Within r2SCAN+rVV10, orthorhombic Y5In2O [Pnma, no. 62] is found to have a shear modulus of 34 GPa and a Young's modulus of 86 GPa.
MgZn2(AsO4)2 [P21/c] was studied in DFT-r2SCAN, where its shear modulus equals 33 GPa and its Young's modulus equals 86 GPa.
Sc4V23CuGe24 [C2] was studied in DFT-r2SCAN, where its shear modulus equals 100 GPa and its Young's modulus equals 242 GPa.
Within r2SCAN+U, CaLaCrTiO6 [Pc] is found to have a shear modulus of 103 GPa and a Young's modulus of 262 GPa.